SnPb2STeSe [C2, No. 5] by HSE12 => calculated Eg 0.68 eV